| Compound | Symmetry | Functional | Result |
|---|---|---|---|
| TaBe2BO6 | Ibam | DFT-r2SCAN | shear modulus 113 GPa; Young's modulus 281 GPa |
| Ga3Fe2N5 | Imm2 | DFT-r2SCAN | magnetic moment 0.00 μB per atom |